Simulation summary

We ran r²SCAN on BaY2MnS5 (I4/mcm) and found that its average spin moment per Mn atom including induced moments is 4.96 μB.
We ran r²SCAN on LiBiCu2O4 (P4/nmm) and found that its average spin moment per Cu atom including induced moments is 0.84 μB.
When Rb3Nb2Br9 (P63/mmc) is calculated with r2SCAN+rVV10, the average spin moment per Nb atom including induced moments is 1 μB.
We ran r²SCAN on YScIn (P63/mmc) and found that its average spin moment per Y atom including induced moments is 0.46 μB and its average spin moment per Sc atom including induced moments is 0.39 μB.
We ran r2SCAN+U on MnAsO4 (manganese(III) arsenate) (Pnma) (remark: Some of its fitted couplings may be false, so none of these values can be relied on) and found that its average spin moment per Mn atom including induced moments is 4 μB.
We ran r2SCAN+U on EuCuScS3 (Cmcm) and found that its average spin moment per Eu atom including induced moments is 6.99 μB.
When YMg2Co (Cmcm) is calculated with r²SCAN, the average spin moment per Co atom including induced moments is 0.91 μB.
We ran r²SCAN on TaFeSi (P-62m) and found that its average spin moment per Fe atom including induced moments is 1.97 μB.
When Ba3ZnRuIrO9 (P-3m1) is calculated with r²SCAN, the average spin moment per Ru atom including induced moments is 2.72 μB and the average spin moment per Ir atom including induced moments is 1.69 μB.
We ran r2SCAN+U+rVV10 on KCaVBr6 (C2/c) and found that its average spin moment per V atom including induced moments is 2 μB.
When Cu3ZnMn4O12 (Im-3) is calculated with r²SCAN, the average spin moment per Cu atom including induced moments is 0.81 μB and the average spin moment per Mn atom including induced moments is 2.85 μB.
We ran r²SCAN on Zr6CoAl2 (P-62m) and found that its average spin moment per Co atom including induced moments is 0.07 μB.